Calculated properties

We ran r2SCAN on a Si dangling bond (backed by two Si and one Ge, a model of the Pb1 centre) with B in place of the Si near the interface of SiO2 on Si0.75Ge0.25(001) strained to Si (1.0 Å into the Si0.75Ge0.25 from interface 1) (remark: one site in one model; not checked against measurements) and found that its passivation reaction energy (negative if exothermic) exchanging atoms with α-rhombohedral B and Si (Fermi level at mid-gap of Si0.75Ge0.25) is 0.05 eV.